First-principles data

According to optB88-vdW, HfZr₃STe₇ (P3m1) (-1.6% biaxial strain in the (0001) plane) has a DOS within ~0.4 eV of EF of 0.321 states/eV per atom.

At the DFT (r2SCAN) level, BaSrCdLaTe₄ (Imma) (Imma order with 50% unlike pairs) (remark: doubtful: the average over energy may be far from the value at the Fermi level itself, and can even change the other way) shows a DOS within ~0.4 eV of EF of 0.463 states/eV per atom.

At the DFT (PBEsol) level, YPd₂Bi (P4/mmm) (P4/mmm order with 67% unlike pairs) (remark: doubtful) shows a DOS within ~0.4 eV of EF of 0.503 states/eV per atom.

According to DFT (PBEsol), Al₂W₂O₇ (C2/m) (at 2.5 GPa) has a DOS within ~0.4 eV of EF of 0.192 states/eV per atom.